Calculated properties

Within G0W0@ωB97X-D3(BJ)//ωB97X-D3(BJ), gaseous CoCp(CO)(PH3) (name: carbonyl(cyclopentadienyl)(phosphine)cobalt) (remark: not checked against measurements) is found to have a binding energy of occupied level 1 (counted from the highest, with levels of like energy grouped) of 6.7 eV, a binding energy of occupied level 2 (counted from the highest, with levels of like energy grouped) of 6.9 eV, a binding energy of occupied level 3 (counted from the highest, with levels of like energy grouped) of 7.5 eV, a binding energy of occupied level 4 (counted from the highest, with levels of like energy grouped) of 8.7 eV, a binding energy of occupied level 5 (counted from the highest, with levels of like energy grouped) of 9.2 eV and a binding energy of occupied level 6 (counted from the highest, with levels of like energy grouped) of 9.3 eV.